When In3Al3SbAs4P (space group Cm) is calculated with HSE06 (remark: doubtful: it includes the strain energy of another functional's geometry), the In6SbAs4P–Al6SbAs4P mixing energy (Cm endmembers as reference) is 2.767 meV per atom.